First-principles data

Mn_6 cluster on the clean Ti-terminated TiN(111) surface, lowest form found, unreacted with the surface; r²SCAN+rVV10 (remark: this method missed its lab check; a larger cell may hold a lower, longer shape; the slab's magnetism may be an artefact); E$_b$ = [n E$_{adatom}$/slab − E$_{cluster}$/slab − (n − 1) E$_{slab}$]/n 0.38 eV; adatom detachment energy (one atom, final state an isolated adatom) 0.93 eV; E$_b$/n relative to isolated gas-phase atoms (positive = bound) 3.43 eV; fragmentation energy, N → 4 + 2 atoms, both fragments adsorbed 1.09 eV; fragmentation energy, N → 3 + 3 atoms, both fragments adsorbed 0.56 eV
adsorbed titanium cluster of 3 atoms on the clean Ta-terminated θ-TaN(0001) surface, lowest form found, unreacted with the surface; GGA-PBEsol (remark: the same calculation in r2SCAN+rVV10 missed its lab check); E$_b$ = [n E$_{adatom}$/slab − E$_{cluster}$/slab − (n − 1) E$_{slab}$]/n 0.22 eV; adatom detachment energy (one atom, final state an isolated adatom) 0.49 eV; energy per atom relative to the bulk metal -0.07 eV; E$_b$/n relative to isolated gas-phase atoms (positive = bound) 5.89 eV
Ir_2 adsorbed on TMS-functionalized α-cristobalite SiO$_2$(101) (2.4 O-TMS and 2.4 OH groups per nm²), lowest form found, unreacted with the surface; GGA-PBEsol (remark: the same calculation in r2SCAN+rVV10 missed its lab check; may include a change of the surface itself; an atom lies within the surface; rests on an intact structure that is metastable against reacting with the surface); E$_b$ = [n E$_{adatom}$/slab − E$_{cluster}$/slab − (n − 1) E$_{slab}$]/n 0.72 eV; adatom detachment energy (one atom, final state an isolated adatom) 1.45 eV; energy per atom relative to the bulk metal 5.05 eV; E$_b$/n relative to isolated gas-phase atoms (positive = bound) 3.33 eV
4-atom Ag cluster on the Cu(100) surface, lowest form found, unreacted with the surface; GGA-PBEsol (remark: the same calculation in r2SCAN+rVV10 missed its lab check); E$_b$ = [n E$_{adatom}$/slab − E$_{cluster}$/slab − (n − 1) E$_{slab}$]/n 0.21 eV; adatom detachment energy (one atom, final state an isolated adatom) 0.31 eV; energy per atom relative to the bulk metal 0.12 eV; E$_b$/n relative to isolated gas-phase atoms (positive = bound) 2.97 eV; fragmentation energy, N → 2 + 2 atoms, both fragments adsorbed 0.36 eV
Pd_2 supported on hydroxylated α-Al$_2$O$_3$ (0001) with 15.3 bridging OH/nm², lowest form found, unreacted with the surface; r²SCAN+rVV10 (remark: this method missed its lab check); E$_b$ = [n E$_{adatom}$/slab − E$_{cluster}$/slab − (n − 1) E$_{slab}$]/n 0.16 eV; adatom detachment energy (one atom, final state an isolated adatom) 0.32 eV; E$_b$/n relative to isolated gas-phase atoms (positive = bound) 1.54 eV
Co_6 on single-layer WSe$_2$, lowest form found, unreacted with the surface; HSE06+D3(BJ)//r²SCAN+rVV10 (remark: the same calculation in r2SCAN+rVV10 missed its lab check; rests on an intact structure that is metastable against reacting with the surface; the program warned about an electronic state); E$_b$ = [n E$_{adatom}$/slab − E$_{cluster}$/slab − (n − 1) E$_{slab}$]/n 1.16 eV; E$_b$/n relative to isolated gas-phase atoms (positive = bound) 2.03 eV; fragmentation energy, N → 4 + 2 atoms, both fragments adsorbed 2.50 eV
a 4-atom In cluster on Co(0001), lowest form found, unreacted with the surface; r²SCAN+rVV10 (remark: this method missed its lab check); E$_b$ = [n E$_{adatom}$/slab − E$_{cluster}$/slab − (n − 1) E$_{slab}$]/n 0.08 eV; adatom detachment energy (one atom, final state an isolated adatom) 0.17 eV; E$_b$/n relative to isolated gas-phase atoms (positive = bound) 3.28 eV; fragmentation energy, N → 2 + 2 atoms, both fragments adsorbed 0.24 eV
Au_6 on clean GaAs(110), lowest form found, unreacted with the surface; HSE06+D3(BJ)//r²SCAN+rVV10 (remark: the same calculation in r2SCAN+rVV10 missed its lab check; the flat form isn't level); E$_b$ = [n E$_{adatom}$/slab − E$_{cluster}$/slab − (n − 1) E$_{slab}$]/n 0.69 eV; E$_b$/n relative to isolated gas-phase atoms (positive = bound) 2.95 eV; fragmentation energy, N → 4 + 2 atoms, both fragments adsorbed 0.75 eV
6-atom Ru nucleus on a substrate-free MoS$_2$ monolayer with one S vacancy for every 16 top S sites, lowest form found, unreacted with the surface; GGA-PBEsol (remark: the same calculation in r2SCAN+rVV10 missed its lab check; each separated part has a vacancy of its own); E$_b$ = [n E$_{adatom}$/slab − E$_{cluster}$/slab − (n − 1) E$_{slab}$]/n 0.17 eV; adatom detachment energy (one atom, final state an isolated adatom) 0.36 eV; fragmentation energy, N → 3 + 3 atoms, both fragments adsorbed 1.04 eV
Rh_4 on clean ZrN(100), lowest form found, unreacted with the surface; GGA-PBEsol (remark: the same calculation in r2SCAN+rVV10 missed its lab check); E$_b$ = [n E$_{adatom}$/slab − E$_{cluster}$/slab − (n − 1) E$_{slab}$]/n 0.45 eV; adatom detachment energy (one atom, final state an isolated adatom) 0.60 eV; energy per atom relative to the bulk metal 0.99 eV; E$_b$/n relative to isolated gas-phase atoms (positive = bound) 5.68 eV; fragmentation energy, N → 2 + 2 atoms, both fragments adsorbed 0.50 eV
a 3-atom Al cluster on Ir(111), lowest form found, unreacted with the surface; GGA-PBEsol (remark: the same calculation in r2SCAN+rVV10 missed its lab check); E$_b$ = [n E$_{adatom}$/slab − E$_{cluster}$/slab − (n − 1) E$_{slab}$]/n 0.17 eV; adatom detachment energy (one atom, final state an isolated adatom) 0.44 eV; energy per atom relative to the bulk metal -1.07 eV; E$_b$/n relative to isolated gas-phase atoms (positive = bound) 4.88 eV
a 2-atom Ir cluster on bare rutile TiO2(110), lowest form found, unreacted with the surface; GGA-PBEsol (remark: the same calculation in r2SCAN+rVV10 missed its lab check; depends on the slab's thickness); E$_b$ = [n E$_{adatom}$/slab − E$_{cluster}$/slab − (n − 1) E$_{slab}$]/n 1.46 eV; adatom detachment energy (one atom, final state an isolated adatom) 2.93 eV; energy per atom relative to the bulk metal 3.66 eV; E$_b$/n relative to isolated gas-phase atoms (positive = bound) 4.72 eV